The (100) surface of IrO2 [P42/mnm] (6.7 Å film) was studied in PBEsol, where its DOS near EF (about ±0.2 eV) equals 0.783 states/eV per atom.
Within PBEsol, Co₂Pt₃CuAl₆ [Pmm2] is found to have a formation energy per atom of -0.72 eV atom⁻¹.